Calculated properties

[r2SCAN] monoclinic Cu2Al2SeSTe2 (C2): density = 4.832 g/cm³, mean distance to the nearest neighbour = 2.391 Å, lattice constant a = 12.69 Å, lattice constant b = 5.762 Å, lattice constant c = 5.757 Å, β of the conventional cell = 116.7 °
[r2SCAN] scheelite-type BaMoO4 (I41/a): density = 4.913 g/cm³, mean distance to the nearest neighbour = 1.937 Å, lattice constant a = 5.619 Å, lattice constant c = 12.73 Å, mean distance from Ba to its 8 nearest neighbours = 2.766 Å; vs measured: density = 4.975 g/cm³ (scheelite), a = 5.56, c = 12.76 Å (scheelite)
[r²SCAN+D3(BJ)] rhombohedral Bi4Te3 (R-3m): density = 8.255 g/cm³, mean distance to the nearest neighbour = 3.088 Å, lattice constant a = 4.441 Å, lattice constant c = 86.12 Å, mean distance from the Te site to its first shell of neighbours = 3.164 Å; vs measured: Bi4Te3 (pilsenite, R-3m): density = 8.45 g/cm³
[r2SCAN] orthorhombic Zr3PdAu5Al3 (Imm2): density = 11.23 g/cm³, mean distance to the nearest neighbour = 2.769 Å, lattice constant a = 4.624 Å, lattice constant b = 14.03 Å, lattice constant c = 6.594 Å, mean distance from Au to its 8 nearest neighbours = 2.853 Å
[r2SCAN] orthorhombic Cu2In4SbPS4 (C222): density = 4.987 g/cm³, mean distance to the nearest neighbour = 2.459 Å, lattice constant a = 5.868 Å, lattice constant b = 16.79 Å, lattice constant c = 5.864 Å, mean distance from the S site to its 4 nearest neighbours = 2.444 Å
[r2SCAN] rhombohedral C7Si (R3m): density = 3.421 g/cm³, mean distance to the nearest neighbour = 1.568 Å, lattice constant a = 2.671 Å, lattice constant c = 26.45 Å, mean distance from the C site to its 4 nearest neighbours = 1.626 Å
[r2SCAN] tetragonal W2NiSi (P4/mmm): density = 13.77 g/cm³, mean distance to the nearest neighbour = 2.620 Å, lattice constant a = 3.705 Å, lattice constant c = 3.993 Å, mean distance from the W site to its 12 nearest neighbours = 2.689 Å
[r2SCAN] Ti6Al2C (P-62m): density = 4.336 g/cm³, mean distance to the nearest neighbour = 2.500 Å, lattice constant a = 7.038 Å, lattice constant c = 3.153 Å, mean distance from the Al site to its 9 nearest neighbours = 2.716 Å
[r²SCAN+D3(BJ)] WHf2S5Te (P3m1): density = 7.141 g/cm³, mean distance to the nearest neighbour = 2.538 Å, lattice constant a = 3.422 Å, lattice constant c = 19.01 Å, mean distance from the Hf site to its first shell of neighbours = 2.512 Å
[r²SCAN+rVV10] trigonal SnWSSe3 (P3m1): density = 7.088 g/cm³, mean distance to the nearest neighbour = 2.589 Å, lattice constant a = 3.486 Å, lattice constant c = 12.72 Å, mean distance from the Sn site to its 6 nearest neighbours = 2.621 Å
[r2SCAN] L12 FeCu3 (Pm-3m) (remark: not the ground state): density = 8.648 g/cm³, mean distance to the nearest neighbour = 2.558 Å, lattice constant a = 3.617 Å, mean distance from the Fe site to its 12 nearest neighbours = 2.558 Å
[r2SCAN] tetragonal Ir2ZnSi (P4/mmm): density = 14.88 g/cm³, mean distance to the nearest neighbour = 2.542 Å, lattice constant a = 2.868 Å, lattice constant c = 6.487 Å, mean distance from the Si site to its 8 nearest neighbours = 2.484 Å
[HSE06] triclinic MgCd4Se4S (P1): density = 4.931 g/cm³, mean distance to the nearest neighbour = 2.565 Å, lattice constant a = 6.051 Å, lattice constant b = 7.403 Å, lattice constant c = 7.411 Å, mean distance from S to its 4 nearest neighbours = 2.536 Å
[HSE06] cubic TaNiGa (F-43m), (001) biaxial strain, ε = -2%: density = 11.39 g/cm³, mean distance to the nearest neighbour = 2.448 Å, shortest distance from Ga to its first shell of neighbours = 2.448 Å, longest distance from Ga to its first shell of neighbours = 2.448 Å, strain normal to the (001) plane = 1.688 %
[r2SCAN] LaCu2Al (R-3m): density = 6.129 g/cm³, mean distance to the nearest neighbour = 2.616 Å, lattice constant a = 4.270 Å, lattice constant c = 15.08 Å, mean distance from the La site to its 14 nearest neighbours = 3.311 Å
[HSE06] ScY2LuO6 (P3m1): density = 6.464 g/cm³, mean distance to the nearest neighbour = 2.198 Å, lattice constant a = 3.567 Å, lattice constant c = 11.51 Å, mean distance from the Sc site to its 7 nearest neighbours = 2.279 Å